| compound | symmetry | method | σ/τ in the direction of maximum conductivity at zero doping and T = 600 K [×10¹⁸ per Ω m s] | σ/τ in the direction of maximum conductivity at zero doping and T = 900 K [×10¹⁸ per Ω m s] | second-highest principal conductivity over scattering time at 600 K without doping [×10¹⁸ per Ω m s] | second-highest principal conductivity over scattering time at 900 K without doping [×10¹⁸ per Ω m s] | σ_3/τ (undoped, 600 K) [×10¹⁸ per Ω m s] | σ_3/τ (undoped, 900 K) [×10¹⁸ per Ω m s] |
|---|---|---|---|---|---|---|---|---|
| Cu2 Hg1 S2 Se2 Si1 | C2 | HSE06 + spin-orbit coupling | 4.1e-05 | 0.0040 | 3.7e-05 | 0.0039 | 2.6e-05 | 0.0027 |